Computed values

1. SnSSe, 2D sheet: DFT-PBEsol ionization energy 6.1 eV
2. calcite-type gallium borate, -1.5% biaxial strain in the (0001) plane: DFT-PBE out-of-plane strain normal to (0001) 1.145 %